DFT results

Formula & Space group & Case & Theory & ΔE$_f$ [eV/atom] \\
\hline
In$_2$Ag$_2$SeTe$_3$ & Pm, no. 6 & Pm-ordered, unlike-pair fraction 58% & DFT (PBEsol) & -0.22 \\